DFT results

Formula & Symmetry & Method & Remark & Result \\
\hline
monoclinic Al1 Cd2 Cs2 In1 Te6 & #15 & hybrid DFT (HSE06) & - & decomposition energy ΔE$_d$ (compound minus competing phases) 4 meV/atom \\
trigonal Ga1 Ge1 Se1 & #164 & r2SCAN+D4 & - & decomposition energy ΔE$_d$ (compound minus competing phases) 9 meV/atom \\
monoclinic Ga1 O2 Tl1 & #5 & r2SCAN+rVV10 & - & decomposition energy ΔE$_d$ (compound minus competing phases) -11 meV/atom \\
CaB2C14 & Cmm2 & DFT (r2SCAN) & - & decomposition energy ΔE$_d$ (compound minus competing phases) 45 meV/atom \\
monoclinic Cs1 Ga1 P2 & #4 & DFT (r2SCAN) & - & decomposition energy ΔE$_d$ (compound minus competing phases) 14 meV/atom \\
orthorhombic S2 Se1 Sn3 & #62 & r2SCAN+rVV10 & - & decomposition energy ΔE$_d$ (compound minus competing phases) 4 meV/atom \\
MgSi9C9 & P3m1 & DFT-PBEsol & - & decomposition energy ΔE$_d$ (compound minus competing phases) 25 meV/atom \\
hexagonal Au4 Ga3 In1 O8 & #194 & DFT (r2SCAN) & with spin-orbit coupling & decomposition energy ΔE$_d$ (compound minus competing phases) 51 meV/atom \\
cubic Ni2 Ta1 Zr3 & #227 & DFT (r2SCAN) & - & decomposition energy ΔE$_d$ (compound minus competing phases) 85 meV/atom; Fermi-level density of states 1.03 per eV per atom \\
TlBi & P21/m & r2SCAN+rVV10 & - & decomposition energy ΔE$_d$ (compound minus competing phases) 27 meV/atom; Fermi-level density of states 0.46 per eV per atom \\
tetragonal Ba1 N2 Zn2 & #141 & DFT (r2SCAN) & - & decomposition energy ΔE$_d$ (compound minus competing phases) 66 meV/atom \\
hexagonal Al1 B1 Ca1 O4 & #173 & DFT (r2SCAN) & - & decomposition energy ΔE$_d$ (compound minus competing phases) 112 meV/atom \\
orthorhombic Pd1 Sn4 & #68 & DFT (r2SCAN) & - & decomposition energy ΔE$_d$ (compound minus competing phases) 55 meV/atom; Fermi-level density of states 0.32 per eV per atom \\
In2Al2GeTe4 & C2 & r2SCAN+rVV10 & - & decomposition energy ΔE$_d$ (compound minus competing phases) -4 meV/atom \\
Ga3AlTeSe3 & P3m1 & r2SCAN+D4 & - & decomposition energy ΔE$_d$ (compound minus competing phases) 42 meV/atom \\
rhombohedral In3 O2 & #166 & DFT (r2SCAN) & - & decomposition energy ΔE$_d$ (compound minus competing phases) 44 meV/atom \\
trigonal Cu9 Sc5 Se12 & #157 & r2SCAN+rVV10 & - & decomposition energy ΔE$_d$ (compound minus competing phases) 39 meV/atom \\
orthorhombic Ba1 Bi1 K1 O7 U1 & #74 & hybrid DFT (HSE06) & - & decomposition energy ΔE$_d$ (compound minus competing phases) -8 meV/atom \\
trigonal B2 Nb1 S1 Zr1 & #156 & DFT (r2SCAN) & - & decomposition energy ΔE$_d$ (compound minus competing phases) 113 meV/atom; Fermi-level density of states 0.36 per eV per atom \\
Sb2Te3 & Pnma & r2SCAN+rVV10 & - & decomposition energy ΔE$_d$ (compound minus competing phases) 29 meV/atom \\
cubic In1 Pt2 Sc1 & #225 & DFT (r2SCAN) & - & decomposition energy ΔE$_d$ (compound minus competing phases) 11 meV/atom; Fermi-level density of states 0.43 per eV per atom \\
monoclinic Cu1 O2 Ru1 & #11 & r2SCAN+U & - & decomposition energy ΔE$_d$ (compound minus competing phases) 112 meV/atom \\
triclinic F8 O1 S1 & #1 & r2SCAN+rVV10 & - & decomposition energy ΔE$_d$ (compound minus competing phases) 30 meV/atom \\
trigonal B2 Mg1 Si2 & #164 & r2SCAN+rVV10 & - & decomposition energy ΔE$_d$ (compound minus competing phases) 93 meV/atom; Fermi-level density of states 0.04 per eV per atom \\
Th2BiTe & P4/mmm & r2SCAN+rVV10 & with spin-orbit coupling & decomposition energy ΔE$_d$ (compound minus competing phases) 34 meV/atom \\
Cu5S2Cl3 & Cm & DFT (r2SCAN) & - & decomposition energy ΔE$_d$ (compound minus competing phases) 13 meV/atom; Fermi-level density of states 0.57 per eV per atom \\
trigonal Be31 O32 Zn1 & #156 & DFT (r2SCAN) & - & decomposition energy ΔE$_d$ (compound minus competing phases) 22 meV/atom; cohesive energy of the solid 6.20 eV per atom \\
cubic Bi6 Br2 La1 Sr7 & #225 & r2SCAN+rVV10 & - & decomposition energy ΔE$_d$ (compound minus competing phases) 86 meV/atom \\
monoclinic mercurous molybdate & #13 & r2SCAN+rVV10 & - & decomposition energy ΔE$_d$ (compound minus competing phases) 10 meV/atom \\
tetragonal H4 I5 In4 P1 & #81 & r2SCAN+rVV10 & - & decomposition energy ΔE$_d$ (compound minus competing phases) 67 meV/atom \\
Bi2MnTiO6 & R3 & r2SCAN+U & with spin-orbit coupling & decomposition energy ΔE$_d$ (compound minus competing phases) 32 meV/atom \\
trigonal B3 N1 Sc3 & #164 & DFT (r2SCAN) & - & decomposition energy ΔE$_d$ (compound minus competing phases) 16 meV/atom \\